{"formula": "SiO2(101) (α-cristobalite, 4.9 single silanols/nm²)", "case": "band of the O-H stretch of OH bonded to In (2 modes per cell) at the reacting site before the step In-O-H* + HfCl4 → In-O-HfCl3* + HCl (earlier: InMe3 binds at O-H and loses Me as CH4, then H2O replaces the grafted group's Me with OH, releasing CH4 (twice)), 1.6 nm² cell", "xc": "r²SCAN+rVV10", "remark": "such values missed their lab check in r2SCAN+rVV10", "minimum harmonic wavenumber among the band's modes [cm⁻¹]": 3800, "maximum harmonic wavenumber among the band's modes [cm⁻¹]": 3819}